ReSSe (P2/m); rVV10; bulk modulus K 55 GPa